Computed values

[DFT-r2SCAN] AlInPSb (P3m1): E_form = -0.33 eV atom⁻¹
[DD-RSH-CAM] CuK2RbCs2Sb2 (R-3m): calculated largest energy gap near the Fermi level = 1.837 eV, calculated highest occupied to lowest unoccupied eigenvalue gap = 1.837 eV
[DFT-PBEsol] FePSe (P21/c), (001) surface, 5.3 Å film: E_surf = 0.94 J m⁻²
[HISS] CuNiMo (P-6m2): calculated band gap = 0.00 eV
[PBEsol0] TiZrCu6Li2Te8 (F-43m) (remark: doubtful: it includes the strain energy of another functional's geometry): energy relative to the composition-weighted average of LiCu3TiTe4 and LiCu3ZrTe4 in their P-43m forms = 1.113 meV atom⁻¹
[DFT-PBEsol] LuCsTe2 (P63/mmc), (11-20) face, slab thickness = 4.4 Å: ionisation energy = 4.85 eV
[DFT-HSE06] Ca2AsH (Cmcm), lead-on-calcium substitution (Pb_Ca) (12-fold site), 1 of 16 replaced: calculated largest energy gap near the Fermi level = 1.947 eV, calculated highest occupied to lowest unoccupied eigenvalue gap = 1.947 eV
[SevenNet-l3i5 (machine-learned potential)] Ti6Ni7Al16 (Fm-3m), Fe substituting for Ni (site 1 of 2), 1 in 7: substitutional energy = 0.35 eV
[DFT-r2SCAN] ZrNbW4 (F-43m), Ta substituting for Zr, 1 in 4: DOS within ~0.4 eV of EF = 0.624 states/eV per atom
[DFT-HSE06] Tl5F3Br2 (C2/m): calculated minimum direct band gap = 3.058 eV, mh* (harmonic average over directions) = 0.721 m0
[DFT-r2SCAN] Ge7C (Pmm2), P substituting for Ge (site 2 of 5), 7.14% P: DOS within ~0.4 eV of EF = 0.137 states/eV per atom
[DFT-r2SCAN] Nb25La2C27 (R-3m), far configuration: minimum La–La separation = 5.577 Å